Simulation summary

Within r2SCAN, Al4SiO8 in No. 12 (temperature: 900) is found to have a lattice thermal conductivity along [001] at 900 K obtained by solving the BTE with r2SCAN force constants of 6.80 W/(m·K).

SiB4O8 in No. 5 (temperature: 900) was studied in r2SCAN, where its lattice thermal conductivity along [001] at 900 K obtained by solving the BTE with r2SCAN force constants equals 10.29 W/(m·K).